Calculated properties

[r2SCAN] KNa3TcO5 [C2/m]: Vzz(K) = 1.77 ×10²¹ V/m², K-site field-gradient asymmetry parameter = 0.13, magnitude of the K quadrupole coupling constant = 2.59 MHz, highest K NQR frequency = 1.30 MHz, Vzz(Tc) = 22.4 ×10²¹ V/m², Tc-site field-gradient asymmetry parameter = 0.89